Simulation summary

Q: What does r2SCAN give for a neutral Hf vacancy (10-fold site) in a sheet of Hf3Se2 (20-atom cell, Hf-rich)?
A: The formation energy is 3.71 eV.

Task: estimate the MACE-MPA-0 (machine-learned potential) result for a neutral Se vacancy (site 2 of 8) in TaTi2SnSe8 (No. 156) (36-atom cell, from the pure elements) (remark: doubtful: it includes the strain energy of another functional's geometry).
Answer: formation energy 0.73 eV

Task: estimate the optB86b-vdW result for a neutral K vacancy in KLa2TaO6 (No. 12) (40-atom cell, from the pure elements) (remark: doubtful: it includes the strain energy of another functional's geometry).
Answer: formation energy 4.16 eV

Q: What does r2SCAN+D3(BJ)-ATM give for neutral interstitial N in ordered Ga0.4Al0.6N (No. 160) (40-atom cell, from the pure elements) (remark: doubtful: it includes the strain energy of another functional's geometry)?
A: The formation energy is 4.67 eV.

Q: What does r2SCAN give for a neutral vanadium vacancy in SrBiVO5 (No. 2) (32-atom cell, from the pure elements) (remark: doubtful: two programs disagree under PBEsol)?
A: The formation energy is 12.17 eV.

Q: What does MS0 give for a neutral Se vacancy (3-fold site) in Ga2SSe2 (No. 8) (30-atom cell, from the pure elements) (remark: doubtful: it includes the strain energy of another functional's geometry)?
A: The formation energy is 2.91 eV.

Q: What does PET-OMat-S (machine-learned potential) give for a neutral Sr vacancy in SrAl2Se2Te2 (Cccm) (28-atom cell, from the pure elements)?
A: The formation energy is 5.53 eV.

Q: What does HSE06 give for a neutral Al vacancy (5-fold site) in CaPtAuAl2 (No. 129) (30-atom cell, from the pure elements) (remark: doubtful: it includes the strain energy of another functional's geometry)?
A: The formation energy is 1.31 eV.

Task: estimate the MS-PBEl result for neutral O at an interstitial site in BaMg3La2 (No. 123) (24-atom cell, from the pure elements) (remark: doubtful: it includes the strain energy of another functional's geometry).
Answer: formation energy -4.81 eV

Q: What does AM05 give for a neutral Cd vacancy (site 2 of 2) in PbCd2Hg2Se5 (No. 1) (30-atom cell, from the pure elements) (remark: doubtful: it includes the strain energy of another functional's geometry)?
A: The formation energy is 2.11 eV.

Task: estimate the LDA result for a neutral S antisite on the Se site (site 1 of 7) in Cd6Zn2SSe7 (No. 156) (48-atom cell, from the pure elements) (remark: doubtful: it includes the strain energy of another functional's geometry).
Answer: formation energy -0.31 eV

Task: estimate the AM05 result for a neutral S vacancy (site 2 of 4) in LiMoS2 (No. 2) (32-atom cell, from the pure elements) (remark: doubtful: it includes the strain energy of another functional's geometry).
Answer: formation energy 4.11 eV

Task: estimate the r2SCAN result for a neutral O vacancy (4-fold site) in BaNiSe2O8 (No. 148) (36-atom cell, from the pure elements).
Answer: formation energy 1.50 eV

Q: What does r2SCAN+rVV10 give for a neutral F vacancy in MnVP2O8F2 (No. 2) (28-atom cell, from the pure elements)?
A: The formation energy is 3.32 eV.

Q: What does HSE06 give for a neutral Ba vacancy (site 1 of 2) in Ba3YFe2O9 (No. 164) (30-atom cell, from the pure elements) (remark: doubtful: it includes the strain energy of another functional's geometry)?
A: The formation energy is 9.48 eV.

Task: estimate the MACE-MPA-0 (machine-learned potential) result for a neutral Al vacancy in Cu2InAlO4 (Pmma) (32-atom cell, from the pure elements).
Answer: formation energy 8.29 eV

Task: estimate the PBEsol result for a neutral H vacancy in CsNa2H2F (Immm) (30-atom cell, from the pure elements).
Answer: formation energy 1.06 eV

Task: estimate the HSE06 result for a neutral Au antisite on the Sc site in Sc2AuAl3 (No. 166) (24-atom cell, from the pure elements) (remark: doubtful: it includes the strain energy of another functional's geometry).
Answer: formation energy 1.17 eV

Q: What does PBEsol give for a neutral O vacancy (site 2 of 3) in Sr2CuB2O6 (No. 14) (44-atom cell, from the pure elements)?
A: The formation energy is 3.94 eV.

Q: What does BEEF-vdW give for a neutral S antisite on the Se site (site 1 of 2) in CdZn5S4Se2 (No. 6) (24-atom cell, from the pure elements)?
A: The formation energy is -0.22 eV.

Task: estimate the MACE-MPA-0 (machine-learned potential) result for a neutral Ga antisite on the La site in LaRh2CoGa4 (No. 166) (32-atom cell, from the pure elements).
Answer: formation energy 2.63 eV

Q: What does r2SCAN give for a neutral O vacancy (site 1 of 2) in Ac2ZnMnO6 (No. 12) (30-atom cell, from the pure elements)?
A: The formation energy is 4.53 eV.

Task: estimate the MACE-MPA-0 (machine-learned potential) result for a neutral Ti antisite on the Ru site in Ti4RuCoCu2 (No. 99) (32-atom cell, from the pure elements).
Answer: formation energy -0.15 eV

Task: estimate the PBEsol result for a neutral Li vacancy (next to 6 Cl) in Li4Cl3Br (Pm-3m) (32-atom cell, from the pure elements).
Answer: formation energy 4.70 eV